Simulation summary

GIPAW in r2SCAN-L, on the structure from r2SCAN gives monoclinic aluminum niobate (space group C2/m) (element: O) an average ¹⁷O chemical shift of 313 ppm and a greatest oxygen-17 NMR shielding span of 630 ppm.